DFT results

When melt-quenched amorphous Al0.45Ti0.3Hf0.25O1.775 is calculated with r2SCAN+rVV10 (remark: a learned potential made the glass), the average Al Born effective charge Z* is 3.04 e, the average Hf Born effective charge Z* is 4.93 e, the average O Born effective charge Z* is -2.24 e and the average Ti Born effective charge Z* is 4.54 e.
We ran r2SCAN+rVV10 on melt-quenched amorphous B0.5Mg0.4Si0.1O1.35 (remark: a learned potential made the glass) and found that its average B Born effective charge Z* is 2.10 e, its average Mg Born effective charge Z* is 2.04 e, its average O Born effective charge Z* is -1.61 e and its average Si Born effective charge Z* is 3.14 e.
When melt-quenched amorphous Ge0.23As0.28Se0.32S0.17 is calculated with r2SCAN+rVV10 (remark: a learned potential made the glass), the average As Born effective charge Z* is 0.48 e, the average Ge Born effective charge Z* is 2.35 e, the average S Born effective charge Z* is -1.65 e and the average Se Born effective charge Z* is -1.26 e.
When amorphous Ta74Zr26 oxide is calculated with r2SCAN+rVV10 (remark: a learned potential made the glass), the average O Born effective charge Z* is -2.53 e, the average Ta Born effective charge Z* is 6.19 e and the average Zr Born effective charge Z* is 5.46 e.
When amorphous Hf60La40 oxide is calculated with r2SCAN+rVV10 (remark: a learned potential made the glass), the average Hf Born effective charge Z* is 4.83 e, the average La Born effective charge Z* is 4.20 e and the average O Born effective charge Z* is -2.55 e.
We ran r2SCAN+rVV10 on melt-quenched amorphous Hf0.6Al0.16Zr0.16Ba0.08O1.84 (remark: a learned potential made the glass) and found that its average Al Born effective charge Z* is 2.98 e, its average Ba Born effective charge Z* is 2.87 e, its average Hf Born effective charge Z* is 4.85 e, its average O Born effective charge Z* is -2.39 e and its average Zr Born effective charge Z* is 4.96 e.
We ran r2SCAN+rVV10 on melt-quenched amorphous La0.51Nb0.49O1.99 (remark: a learned potential made the glass) and found that its average La Born effective charge Z* is 4.38 e, its average Nb Born effective charge Z* is 5.47 e and its average O Born effective charge Z* is -2.46 e.
When melt-quenched amorphous Zn0.66In0.34O1.17 is calculated with r2SCAN+rVV10 (remark: a learned potential made the glass), the average In Born effective charge Z* is 3.18 e, the average O Born effective charge Z* is -2.11 e and the average Zn Born effective charge Z* is 2.10 e.
We ran r2SCAN+rVV10 on amorphous Si62Al38 oxynitride with 10% N (remark: a learned potential made the glass) and found that its average Al Born effective charge Z* is 2.76 e, its average N Born effective charge Z* is -2.02 e, its average O Born effective charge Z* is -1.73 e and its average Si Born effective charge Z* is 3.18 e.
When melt-quenched amorphous Sn0.61Ga0.18In0.12Zn0.09O1.76 is calculated with r2SCAN+rVV10 (remark: a learned potential made the glass), the average Ga Born effective charge Z* is 3.11 e, the average In Born effective charge Z* is 3.38 e, the average O Born effective charge Z* is -2.07 e, the average Sn Born effective charge Z* is 4.07 e and the average Zn Born effective charge Z* is 2.25 e.
When amorphous Si84Ti16 oxide is calculated with r2SCAN+rVV10 (remark: a learned potential made the glass), the average O Born effective charge Z* is -1.71 e, the average Si Born effective charge Z* is 3.36 e and the average Ti Born effective charge Z* is 3.74 e.
We ran r2SCAN+rVV10 on amorphous Al66Si34 oxide (remark: a learned potential made the glass) and found that its average Al Born effective charge Z* is 2.77 e, its average O Born effective charge Z* is -1.74 e and its average Si Born effective charge Z* is 3.17 e.
When amorphous Si66Zr19La15 oxynitride with 59% N is calculated with r2SCAN+rVV10 (remark: a learned potential made the glass), the average La Born effective charge Z* is 4.16 e, the average N Born effective charge Z* is -2.60 e, the average O Born effective charge Z* is -2.22 e, the average Si Born effective charge Z* is 3.27 e and the average Zr Born effective charge Z* is 4.47 e.
We ran r2SCAN+rVV10 on melt-quenched amorphous aluminum silicon lanthanum oxynitride (Si/(Al+Si+La) = 0.34, La/(Al+Si+La) = 0.17, N/(N+O) = 0.08) (remark: a learned potential made the glass) and found that its average Al Born effective charge Z* is 2.75 e, its average La Born effective charge Z* is 3.93 e, its average N Born effective charge Z* is -2.17 e, its average O Born effective charge Z* is -1.90 e and its average Si Born effective charge Z* is 3.14 e.
We ran r2SCAN+rVV10 on melt-quenched amorphous Ta0.64Ba0.36O1.96 (remark: a learned potential made the glass) and found that its average Ba Born effective charge Z* is 2.85 e, its average O Born effective charge Z* is -2.24 e and its average Ta Born effective charge Z* is 5.27 e.
We ran r2SCAN+rVV10 on amorphous Ta53Nb47 oxide (remark: a learned potential made the glass; the cells have voids) and found that its average Nb Born effective charge Z* is 6.11 e, its average O Born effective charge Z* is -2.46 e and its average Ta Born effective charge Z* is 6.24 e.
When melt-quenched amorphous Si0.47Na0.28B0.25O1.455 is calculated with r2SCAN+rVV10 (remark: a learned potential made the glass), the average B Born effective charge Z* is 2.07 e, the average Na Born effective charge Z* is 1.07 e, the average O Born effective charge Z* is -1.57 e and the average Si Born effective charge Z* is 3.11 e.
When melt-quenched amorphous silicon strontium boron oxynitride (Sr/(Si+Sr+B) = 0.2, B/(Si+Sr+B) = 0.15, N/(N+O) = 0.47) is calculated with r2SCAN+rVV10 (remark: a learned potential made the glass), the average B Born effective charge Z* is 1.88 e, the average N Born effective charge Z* is -2.18 e, the average O Born effective charge Z* is -1.87 e, the average Si Born effective charge Z* is 3.14 e and the average Sr Born effective charge Z* is 2.47 e.
We ran r2SCAN+rVV10 on melt-quenched amorphous Sn0.38Zn0.36Ga0.26O1.51 (remark: a learned potential made the glass) and found that its average Ga Born effective charge Z* is 2.98 e, its average O Born effective charge Z* is -2.05 e, its average Sn Born effective charge Z* is 4.00 e and its average Zn Born effective charge Z* is 2.21 e.
We ran r2SCAN+rVV10 on melt-quenched amorphous Si0.74Mg0.2P0.06O1.83 (remark: a learned potential made the glass; the cells have voids) and found that its average Mg Born effective charge Z* is 2.01 e, its average O Born effective charge Z* is -1.62 e, its average P Born effective charge Z* is 3.41 e and its average Si Born effective charge Z* is 3.18 e.
When melt-quenched amorphous Ti0.3Ga0.29Ge0.21Si0.2O1.855 is calculated with r2SCAN+rVV10 (remark: a learned potential made the glass), the average Ga Born effective charge Z* is 3.03 e, the average Ge Born effective charge Z* is 3.57 e, the average O Born effective charge Z* is -1.96 e, the average Si Born effective charge Z* is 3.55 e and the average Ti Born effective charge Z* is 4.30 e.
When amorphous Si90B10 oxynitride with 90% N is calculated with r2SCAN+rVV10 (remark: a learned potential made the glass), the average B Born effective charge Z* is 1.98 e, the average N Born effective charge Z* is -2.39 e, the average O Born effective charge Z* is -2.02 e and the average Si Born effective charge Z* is 3.28 e.
When melt-quenched amorphous CH (atomic ratio C:H = 50:50, mass density 1.738 g cm⁻³) is calculated with r2SCAN+rVV10 (remark: a learned potential made the glass), the average C Born effective charge Z* is -0.02 e and the average H Born effective charge Z* is 0.02 e.
When amorphous Si89Mg11 oxide is calculated with r2SCAN+rVV10 (remark: a learned potential made the glass), the average Mg Born effective charge Z* is 1.98 e, the average O Born effective charge Z* is -1.63 e and the average Si Born effective charge Z* is 3.21 e.